DFT results

| Crystal | Symmetry | System | Theory | Result |
|---|---|---|---|---|
| La2MgHfO6 | P21/c | (11-3) surface | r2SCAN | surface energy 1.30 J/m² |
| Na2GaAlO4 (sodium gallium aluminum oxide) | P2/m | - | r2SCAN | calculated band gap 4.68 eV |
| In7Ga16SbN24 | Pm | (010) surface | r2SCAN | surface energy 1.27 J/m² |
| Mg2ScAlO5 (magnesium scandium aluminum oxide) | R3m | - | r2SCAN | bulk modulus 166 GPa |
| Pt2TlIn intermetallic | P-6m2 | - | r2SCAN | bulk modulus 119 GPa |
| RePt8 intermetallic | I4/mmm | (411) surface | r2SCAN | work function 5.44 eV |
| SrAlSi (strontium aluminum silicide) | P-6m2 | (0001) surface | r2SCAN | surface energy 0.90 J/m² |
| plattnerite (PbO2) | - | - | r2SCAN | mean surface energy of the equilibrium shape 0.92 J/m²; share of the equilibrium shape on its main form of face 40 %; flatness of the equilibrium shape 1; elongation of the equilibrium shape 1.16; sphericity of the equilibrium shape 0.93; formation energy of a 5 nm particle -0.860 eV per atom |
| BaSrCuScO3Te | P4/nmm | - | HSE06+D3 | energy of formation -2.63 eV per atom |
| HfO2 (hafnium oxide) | Pbcn | (010) surface | r2SCAN | surface energy 1.50 J/m² |
| Ni3Ge2Si | P21/c | - | r2SCAN | calculated band gap 0.00 eV |
| Ca3LaFe8As8 (calcium lanthanum iron arsenide) | C2/m | - | r2SCAN | shear modulus 27 GPa; Young's modulus 72 GPa |